Calculated properties

rhombohedral GdNi₄Ga₂Al in R3̄m, #166
functional: PBEsol+SOC
net magnetic moment: 0.88 μB/atom

cubic Laves phase LaAl2 in Fd-3m
functional: HISS
bulk modulus: 72 GPa
experiment: bulk modulus = 69 GPa

rhombohedral PbHg₂ZnS₄ in R3m, #160
functional: GGA-PBEsol
volume: 25.6 Å³/atom

monoclinic TaRe₂S₃Se₃ in Cm, #8
functional: rev-vdW-DF2
mean distance from the Re site to its 6 nearest neighbours: 2.478 Å

rhombohedral LiBi₂NbO₆ in R3, #146
functional: PBE0
calculated smallest direct gap: 5.221 eV

Ba2LuWO6 in Fm-3m
functional: OFR2
density of states within about 0.2 eV of the Fermi level: 0.290 states/eV per atom

trigonal CdHfF₆ in P3̄, #147
functional: SCAN0
calculated band gap: 6.97 eV

monoclinic C₃₁H₁₉N₃ in Cc, #9, at 4.5 GPa
functional: HSE06+D3(BJ)
mean electron effective mass: 3.47 m_e